Simulation summary

Calculations on substitutional Si on the Sb site (site 3 of 4) in Al2In5Sb7 (space group Imm2) (1 in 14) with HSE (remark: doubtful: it includes the strain energy of another functional's geometry) yield a substitution energy of 1.46 eV.
Calculations on a freestanding sheet of 12H polytype of CdI2 (space group P-3m1) (1 layer) with N12 yield an electron affinity of 3.60 eV.
Calculations on PtNa2Te2 (space group Cmc21) with PET-OMat-S (machine-learned potential) (remark: without LO-TO splitting) yield a highest zone-center phonon frequency of 178 cm-1.
Calculations on a neutral O vacancy (4-fold site) in FeB2O4 (space group C2/c) (28-atom cell, from the pure elements) with HSE (remark: not the ground state) yield a formation energy of 6.74 eV.
With PET-OMat-S (machine-learned potential), we obtain for Cu4PbGeS4Se2 (space group Cm) a transverse speed of sound in a polycrystal of 2.021 km/s and an elastic Debye temperature of 244.1 K.
Calculations on a neutral Ga vacancy (site 1 of 2) in In2GaP3 (space group Cm) (36-atom cell, from the pure elements) with GGA-PBEsol yield a formation energy of 4.13 eV.
Calculations on MnCoGe (space group Cmcm) with GGA-PBEsol yield a volume of 11.7 Å³/atom.
With GGA-PBEsol, we obtain for neutral interstitial O in Pd4RuTi3 (space group P4/mmm) (32-atom cell, from the pure elements) a formation energy of -2.08 eV.
Calculations on a freestanding sheet of PbAt2 (space group R-3m) (2 layers) with TASK yield an electron affinity of 2.95 eV.
Calculations on Ru substituting for Si in Zr2Si (space group I4/mcm) (1 in 8) with optB88-vdW yield a density of states within about 0.4 eV of the Fermi level of 0.789 states/eV per atom.
With mBJ, we obtain for BiSr2CsO5 (space group Immm) an onset of strong absorption (10 per μm) of 3.394 eV, a reflectance at 589 nm of 10.73 %, a refractive index at 589 nm of 1.974, an extinction coefficient at 589 nm of 0.000, a refractive index at 193 nm of 1.670 and an extinction coefficient at 193 nm of 0.455.
With GGA-PBEsol, we obtain for Cu7Nb6 (space group R-3m) a volume of 14.1 Å³/atom.
Calculations on a neutral P vacancy (next to 2 Al and 2 In) in AlIn4P3As2 (space group Imm2) (30-atom cell) with DFT-LDA (remark: doubtful) yield a net spin moment of the cell of 0.444 μB and a largest spin moment on one atom of 0.172 μB.
With vdW-DF-cx, we obtain for a sheet of TiS3 (space group Cmcm) (3 layers) an electron affinity of 5.20 eV.
With HSE, we obtain for Pb2FeTaO6 (space group I4/m) (remark: not the ground state; doubtful) a mean electron effective mass of 0.88 m_e.
Calculations on a neutral N interstitial in Mo12IrNiAl2 (space group Pmm2) (32-atom cell, from the pure elements) with SevenNet-l3i5 (machine-learned potential) yield a formation energy of 0.43 eV.
Calculations on substitutional Hg on the Zn site (site 1 of 3) in Zn6CdMgS8 (space group P-42m) (1 in 12) with r2SCAN+rVV10 yield a substitution energy of 1.55 eV.
With PBEsol+SOC, we obtain for the (10-10) surface of CrFe3Sb4 (space group P-3m1) (3.4 Å film) a net magnetic moment of 1.36 μB/atom.
With AM05, we obtain for the (11-20) surface of LaPdCuGa (space group R3m) (8.7 Å film) a density of states within about 0.2 eV of the Fermi level of 0.757 states/eV per atom.
With r²SCAN, we obtain for a film with its surfaces parallel to the (001) planes of CuAu2 (about 11 Å thick, with Ag for the outermost Au) a work function of 4.28 eV.
With optPBE-vdW, we obtain for Ga3CdPd8 (space group P1) a density of states within about 0.4 eV of the Fermi level of 0.316 states/eV per atom.
With r2SCAN-L, we obtain for substitutional Ag on the Mg site in MgCa4Ba (space group P4/mmm) (1 in 4) a density of states within about 0.4 eV of the Fermi level of 1.205 states/eV per atom.
With GGA-PBEsol, we obtain for Mn substituting for Ni in Ni3In (space group Pm-3m) (4.17% Mn) a density of states within about 0.4 eV of the Fermi level of 1.078 states/eV per atom, a spin polarisation near the Fermi level of -21.47 %, a net spin moment of the cell of 8.498 μB and a largest spin moment on one atom of 3.377 μB.
With r²SCAN, we obtain for a neutral La-on-Mg antisite in Mg3La3PdAu2 (space group P31m) (54-atom cell, from the pure elements) a formation energy of 0.56 eV.